DFT results

hexagonal molybdenum(IV) telluride (P-6m2)
functional: r2SCAN+rVV10
average electron effective mass: 0.55 m₀

TiO2, (001) film, about 7 Å thick
functional: LDA
E_vac − E_VBM: 6.0 eV

InBiTe2 (R3m), (11-20) surface, 8.8 Å film
functional: HSE06
average nearest-neighbor distance ⟨dNN⟩: 2.974 Å
film thickness measured between the outermost atomic centers: 6.871 Å
shortest interatomic distance d_min: 2.870 Å

orthorhombic RhNiCu2Al4 (Amm2), neutral Al monovacancy (V_{Al}) (site 2 of 2), periodic cell with 32 atoms
functional: OFR2
N(E) within ~0.4 eV of EF: 0.337 states/eV per atom

trigonal CoCuAl4 (P3m1), neutral Co monovacancy (V_{Co}), 24 atoms per supercell, pure elements as reference
functional: LDA
remark: doubtful: it includes the strain energy of another functional's geometry
formation energy E_f: 1.3 eV

orthorhombic ordered ZnSe0.75Te0.25 (Amm2), Bi at the Te position (Bi_{Te}), 1/4 substitution
functional: r²SCAN
substitution energy: 2.3 eV

hexagonal Pt3Al2 (P63/mmc), (0001) slab, film 6.5 angstroms in thickness
functional: HSE12
calculated band-gap energy: 0.0 eV

Ca2WO5 (C2), (001) surface, 5.4 Å film
functional: HSE06
E_vac − E_VBM: 6.1 eV